{"formula": "In3IrRh2Y3", "sg": "P-62m, no. 189", "xc": "DFT-r2SCAN", "interband ε2 (0.5 eV)": 84, "interband ε2 (0.75 eV)": 68, "interband ε2 (1 eV)": 36, "interband ε2 (1.25 eV)": 29, "interband ε2 (1.5 eV)": 19, "interband ε2 (2 eV)": 13}
{"formula": "InYZn", "sg": "P-6m2, no. 187", "xc": "DFT-r2SCAN", "states at the Fermi level per eV per atom of its element (Y 4d)": 1.09, "states at the Fermi level per eV per atom of its element (Zn 3d)": 0.014, "states at the Fermi level per eV per atom of its element (In 5s)": 0.009, "states at the Fermi level per eV per atom of its element (In 5p)": 0.27}